Computed values

The band of the bend of OH bonded to Hf and Si (one mode per cell) at the reacting site before the step O-HfCl3* + H2O → O-HfCl2(OH)* + HCl (earlier: HfCl4 binds at O-H and loses Cl as HCl) on alpha-cristobalite SiO2 (101) surface carrying 4.9 × 10¹⁴ single silanols/cm² (1.6 nm² per periodic cell) was studied in r2SCAN+rVV10 (remark: not checked against measurements), where its surface-normal component of the infrared intensity per cell equals 130 km/mol.